First-principles data

We ran DFT (r2SCAN) on Mg8PtBi2 in C2/m and found that its plasma frequency is 3.63 eV, its rms Fermi velocity is 6.79 ×10⁵ m/s, its resistivity times mean free path is 26.6 ×10⁻¹⁶ Ω m², its lowest plasma frequency is 2.47 eV, its highest plasma frequency is 4.20 eV and its resistivity times mean free path along best axis is 19.8 ×10⁻¹⁶ Ω m².